Calculated properties

With r2SCAN on r2SCAN+rVV10 geometries, we obtain for a C atom (bonded to 2 O and C) of intact adsorbed tBuCOOH on hydroxylated monoclinic ZrO2(-111) surface (4.5 bridging OH/nm²) (surface coverage 0.75 nm⁻²) (remark: at best metastable, as a reacted form is lower) a Bader effective charge of carbon in the ground state of 1.60 e.
With r2SCAN on r2SCAN+rVV10 geometries, we obtain for a C atom (in CH3AlClO3; bonded to 3 H and O) of the adsorbed product of the step O-AlMeCl* + O3 → O-AlCl(OOOMe)* (earlier: AlMe2Cl monomer binds at O-H and loses Me as CH4) on hydroxylated (0001) surface of α-Al2O3 with a bridging OH density of 15.3 nm⁻² (surface coverage 0.73 nm⁻²) (remark: the product may have lower forms) a Bader effective charge of carbon in the ground state of 0.44 e, a C Bader charge (core-hole state, incl. hole charge) of -0.60 e and a Bader electrons gained by the adsorbate upon core-hole creation (overestimates the charge transfer) of 0.09.
Calculations on a C atom (in a molecule with no bond to the surface; bonded to 3 H and O; one of 3 alike) of intact adsorbed SiPh(OMe)3 on TMS-functionalized α-cristobalite SiO2(101) with 2.4 O-TMS and 2.4 OH per nm² (surface coverage 0.61 nm⁻²) with r2SCAN on r2SCAN+rVV10 geometries (remark: one of several forms of this termination) yield a Bader effective charge of carbon in the ground state of 0.53 e, a C Bader charge (core-hole state, incl. hole charge) of -0.57 e, a Bader electrons gained by the adsorbate upon core-hole creation (overestimates the charge transfer) of 0.06 and a highest minus lowest initial-state C 1s core-level shift (CLS) among like atoms of 0.23 eV.
With r2SCAN on r2SCAN+rVV10 geometries, we obtain for a C atom (bonded to O and 3 C; one of 4 alike) of intact adsorbed Hf(OtBu)4 on Ru(0001)-p(2×2)-O (θ = 1/4, hcp sites) (surface coverage 0.57 nm⁻²) (remark: a bond of the surface opens) a Bader effective charge of carbon in the ground state of 0.58 e, a C Bader charge (core-hole state, incl. hole charge) of -0.49 e, a Bader electrons gained by the adsorbate upon core-hole creation (overestimates the charge transfer) of 0.38 and a highest minus lowest initial-state C 1s core-level shift (CLS) among like atoms of 0.22 eV.
With r2SCAN on r2SCAN+rVV10 geometries, we obtain for a C atom (in C2H5Ga; bonded to 3 H and C) of reacted GaEt3 (split into C2H5Ga (on Ir) and 2 × C2H5 (on Ir)) on clean Ir(111) (surface coverage 0.98 nm⁻²) (remark: other products may be lower) a Bader effective charge of carbon in the ground state of 0.00 e.
With r2SCAN on r2SCAN+rVV10 geometries, we obtain for a C atom (in C4H10O2Sb; bonded to 2 H, O and C; one of 2 alike) of the adsorbed product of the step Si-H* + Sb(OEt)3 → Si-Sb(OEt)2* + EtOH on Si(100)-(2×1) with two H atoms per dimer, one at each end (surface coverage 0.85 nm⁻²) (remark: the product may have lower forms) a Bader effective charge of carbon in the ground state of 0.48 e and a highest minus lowest initial-state C 1s core-level shift (CLS) among like atoms of 0.08 eV.
With r2SCAN on r2SCAN+rVV10 geometries, we obtain for a C atom (in C2H6Al; bonded to 3 H and Al; C-Al 1.96 Å) of the adsorbed product of the step O-H* + AlMe3 → O-AlMe2* + CH4 on hydroxylated monoclinic HfO2(-111), with 2.3 terminal OH, 2.3 bridging OH and 2.3 H2O per nm² (coverage 0.76 per nm²) (remark: the product may have lower forms) a Bader effective charge of carbon in the ground state of -0.74 e, a C Bader charge (core-hole state, incl. hole charge) of -1.35 e and a Bader electrons gained by the adsorbate upon core-hole creation (overestimates the charge transfer) of 0.09.
Calculations on a pair made of a substitutional F impurity at the C site and a substitutional Mg impurity at the Si site in 4H-silicon carbide (4H polytype, charge +1, on the Si site with 4 C at 1.88 to 1.89 Å and the C site with 4 Si at 1.88 to 1.90 Å, atom: C with 3 Si at 1.81 to 1.83 Å and 1 Mg at 2.05 Å, 2.1 Å from the defect) with DFT-r2SCAN yield a ground-state partial charge on carbon from Bader analysis of -2.75 e and a Δq_Bader(C) relative to the pristine bulk of -0.02 e.
With r2SCAN on r2SCAN+rVV10 geometries, we obtain for a C atom (bonded to 2 H, N and C) of intact adsorbed (3-dimethylaminopropyl)dimethylindium on bare Cu(111) (coverage 1.14 per nm²) (remark: partly dissociated, with a bond stretched by over 18%; at best metastable, as a reacted form is lower) a Bader effective charge of carbon in the ground state of 0.32 e, a C Bader charge (core-hole state, incl. hole charge) of -0.77 e and a Bader electrons gained by the adsorbate upon core-hole creation (overestimates the charge transfer) of 0.49.
Calculations on a C atom (bonded to 3 H and O) of intact adsorbed SiMe3(OMe) on bare Ge(100) slab with p(2×2) dimer buckling (surface coverage 0.78 nm⁻²) with r2SCAN on r2SCAN+rVV10 geometries yield a Bader effective charge of carbon in the ground state of 0.41 e, a C Bader charge (core-hole state, incl. hole charge) of -0.65 e and a Bader electrons gained by the adsorbate upon core-hole creation (overestimates the charge transfer) of 0.19.
With r2SCAN on r2SCAN+rVV10 geometries, we obtain for a C atom (in C4H12HfN2; bonded to 3 H and N; one of 4 alike) of the adsorbed product of the step O-H* + O-Hf(NMe2)3* → (O)2Hf(NMe2)2* + HNMe2 (earlier: Hf(NMe2)4 binds at O-H and loses NMe2 as HNMe2) on amorphous Ta2O5 with 4.7 OH per nm² (coverage 0.79 per nm²) (remark: one small patch, and a learned potential made the glass; the surface is metastable, as it has a lower form; the product may have lower forms) a Bader effective charge of carbon in the ground state of 0.37 e, a C Bader charge (core-hole state, incl. hole charge) of -0.74 e, a Bader electrons gained by the adsorbate upon core-hole creation (overestimates the charge transfer) of 0.13 and a highest minus lowest initial-state C 1s core-level shift (CLS) among like atoms of 0.44 eV.